Computed values

Crystal	System	Method	Rhenium–fluorine distance for the bond that the reaction cleaves [Å]	Rhenium-fluorine bond order from Mayer analysis for the bond that the reaction breaks	Aluminum–iodine distance for the bond that the reaction cleaves [Å]	Aluminum-iodine bond order from Mayer analysis for the bond that the reaction breaks	Re–I separation for the bond created by the reaction [Å]	MBO(Re–I) for the bond formed during the reaction
pre-reaction complex of the gas-phase ligand exchange ReF6 + AlI3 → ReF5I + AlFI2	doublet	ωB97X-D3(BJ)	1.94	0.65	2.46	1.17	4.36	0.04